Calculated properties

r2SCAN molecular dynamics gives the recoil ejection of N from the surface of bare AlN(10-10) (kick 50° from the outward normal at a random open azimuth to the N atom, which has 3 N-Al bonds to the surface and is outermost, 0.93 nm² cell at 0 K, one trajectory after a recoil of 10.58 eV) a N kinetic energy perpendicular to the surface at 88.5 fs of 0.34 eV.
r2SCAN predicts that ZrN [Fm-3m] (in shear on (001) along [110], other stresses relaxed) has a frequency of the softest non-translational phonon mode in a small supercell under 24.5% shear strain (negative values denote imaginary modes) of 2.35 THz.
ωB97M-V//ωB97X-D3(BJ) predicts that the gas-phase dissociation TaCl5(NHMe2)⁺ (in loosely held pieces) → TaCl5⁺ + HNMe2 (remark: not checked against measurements) has an energy change on dissociation at 0 K of 2.64 eV.
PBEsol predicts that a lone W adatom on the Al-alloyed Ru(0001) surface, with Al in 25% of top-layer sites (remark: the added element's arrangement is assumed) has a minimum adatom–Ru distance at the TS of the lowest-barrier hop of 2.22 angstrom, a height above the topmost atom of the clean surface at the saddle point of the lowest-barrier hop of 1.51 angstrom, a q$_{Bader}$ at the saddle point of the easiest hop of 0.00 e and an absolute value of the Hirshfeld-projected spin moment on the adatom, easiest-hop TS of 0.00 μ_B.
transition-state theory on CCSD(T)//PBE0-D3(BJ) gives the gas-phase reaction HfF4 + H2S → HfF3(SH) + HF (remark: not checked against measurements; the saddle lies below the separated products; the barrier from the reactants' complex may be much higher) a base-10 logarithm of the per-molecule reaction rate in s⁻¹ at 200 °C and p(co-reactant) = 100 Pa of -3.5, a base-10 logarithm of the per-molecule reaction rate in s⁻¹ at 300 °C and p(co-reactant) = 100 Pa of -2.3 and a base-10 logarithm of the per-molecule reaction rate in s⁻¹ at 400 °C and p(co-reactant) = 100 Pa of -1.4.
scalar-relativistic PBE0 gives the Zn + Tl system (two neutral atoms in free space) (lowest electronic state found, relative to the separated-atom limit) (remark: not checked against measurements; lacks spin-orbit coupling, which matters here) a pair potential V(r) at r = 1.1 Å of 130.2 eV, a pair potential V(r) at r = 1.2 Å of 83.01 eV, a pair potential V(r) at r = 1.3 Å of 53.51 eV, a pair potential V(r) at r = 1.4 Å of 34.91 eV, a pair potential V(r) at r = 1.5 Å of 22.83 eV and a pair potential V(r) at r = 1.6 Å of 14.93 eV.
PBEsol on HSE06 geometries gives the Va$_{Ga}$–Si$_{Ga}$ complex in gallium mononitride (charge -1, spin 1/2, about C1 symmetry, nucleus: Si with 4 N at 1.69 to 1.81 Å, part of the defect, 5.15 Å from the atom with the most spin) a ∫(ρ↑ − ρ↓) dV over the atom's Voronoi cell of 0.000 electrons.
HSE06 predicts that Cl-substituted O site in an a-Al$_{2}$O$_{3}$ stack with Mo(110) electrodes on both sides and 6.2 more O per square nanometre (interface 1, a-Al$_{2}$O$_{3}$ side, 8.7 Å from the electrode's surface plane, site bonded to 3 Al, 8.9×10¹³ /cm²) (remark: one site in one model) has a defect charge state with E$_{F}$ aligned to the electrode Fermi level of 1 e, an electrons donated by the defect to the electrode (Bader) of 0.48, a nearest-neighbour distance of the Cl atom (Cl–Al) of 2.17 angstrom and an atoms-in-molecules (AIM) net charge on the chlorine atom of -0.85 e.
r2SCAN-D4//ωB97X-D3(BJ) gives the product complex of the gas-phase protolysis Ti(N(CH3)2)4 + HCl → Ti(N(CH3)2)3Cl + HN(CH3)2 (spin multiplicity 1) (remark: not checked against measurements) a H − H(separated reactants) at 298 K of -138.3 kJ/mol.
rev-vdW-DF2 predicts that the reaction Rh(cod)(Cp)* → Rh(cyclo[CH2CH2CHCHCH2CHCHCH])(Cp)* + H* on Rh(111) precovered with 1.3 (Cp) per nm² (1.57 nm² cell, cod: 1,5-cyclooctadiene) (remark: this method missed its lab check on clean surfaces' barriers; any barrier to entering the layer is left out) has an E$_{TS}$ relative to the gas-phase reactant of -0.47 eV.
HSE06 predicts that the point defect Fe$_{B}$ in c-boron nitride (most stable geometry for each charge state) (remark: a doubtful electronic state; not checked against measurements) has a change in defect formation energy at -1.5% volumetric strain under hydrostatic deformation, charge state -1, Fermi level at the VBM of 411 meV, a change in defect formation energy at +1.5% volumetric strain under hydrostatic deformation, charge state -1, Fermi level at the VBM of -402 meV, a formation enthalpy change of the defect in charge state -1 with -2% equibiaxial strain in the (001) plane, Fermi energy at the valence-band edge of 685 meV, a formation enthalpy change of the defect in charge state -1 with +2% equibiaxial strain in the (001) plane, Fermi energy at the valence-band edge of -1056 meV, a change in defect formation energy at -1% strain under uniaxial stress along [110], charge state -1, Fermi level at the VBM of 145 meV and a change in defect formation energy at +1% strain under uniaxial stress along [110], charge state -1, Fermi level at the VBM of -252 meV.
HSE06 on r2SCAN geometries gives an O atom (bonded to 2 In and 1 Ga; 2.76 Å from the defect) at an O vacancy holding two H (charge 0; as two H on metals; the missing O was bonded to 3 In; nearest metals In at 2.1 Å, In at 2.1 Å, In at 2.1 Å, Ga at 3.2 Å and Zn at 3.7 Å) in amorphous In-Ga-Zn oxide (In:Ga:Zn = 1:2:1) (remark: such values missed their lab check; a learned potential made the glass) a ¹⁷O QCC (C_Q) of 5.04 MHz.
B2GP-PLYP-D3(BJ)//ωB97X-D3(BJ) gives the gas-phase dissociative ionization e⁻ + GeMe3(acac) → GeMe2(acac)⁺ + CH3 + 2 e⁻ (acac: acetylacetonato) (remark: not checked against measurements) a thermochemical threshold E$_{th}$(0 K) of 7.49 eV.
harmonic transition-state theory on optB88-vdW//rev-vdW-DF2 predicts that the reaction AlH(Me-amd)* → Al(Me-amd)* + H* on Ir(111) (Me-amd: N,N'-dimethylacetamidinate) (remark: the same calculation in rev-vdW-DF2 missed its lab check on barriers) has a log10 of the reverse rate constant in s⁻¹ at 300 °C, per site at unit coverages of 12.3.
r2SCAN with a full core hole predicts that an O atom (of a hydroxyl; neighbours In at 2.12 Å (which has 6 O), In at 2.27 Å (5 O), In at 2.31 Å (6 O); H at 1.002 Å; 1.0 Å from the defect) at interstitial H (charge +1; as a hydroxyl; nearest metals In at 2.7 Å, In at 2.7 Å, In at 2.8 Å, In at 2.8 Å and In at 2.9 Å) in In-Ga-Zn oxide (amorphous, 10:1:1 metal atomic ratio) (1 eV line broadening, absolute energy scale set by the measured peak of ZnO) (remark: not checked against measurements; a learned potential made the glass) has an O K-edge absorption cross section at the 1st of 2 peaks of 0.86 Mb and a cross section at the 2nd of 2 maxima in the O K-edge NEXAFS of 1.37 Mb.
RPBE-D3//r2SCAN+rVV10 predicts that MeOH adsorbed on 4H-SiC(0001), with one OH on each top Si atom (not dissociated, surface concentration 1.02E14 cm-2) (remark: not checked against measurements; an idealized termination) has an electronic adsorption energy ΔE$_{ads}$, exothermic negative of -0.38 eV.